DFT results

Zr₅TaGe₄ (space group P4/m) was studied in rVV10 (remark: doubtful: it includes the strain energy of another functional's geometry), where its ΔE_f equals -0.7 eV per atom.